Computed values

Compound; Symmetry; Method; Compression modulus [GPa]
Nb2W; I4/mmm; r²SCAN; 211
YFe2AsN; #63; r²SCAN; 135
La3AuSiSe7; #173; r2SCAN+rVV10; 60
Y3BiO6; #148; r²SCAN; 141
C10H4O2S2; #14; r2SCAN+rVV10; 16
Li3YBi2; P-3m1; r²SCAN; 42
Y4C2SeS; P-6m2; r²SCAN; 107
Ir6Ga3Sn2B2; #189; r²SCAN; 208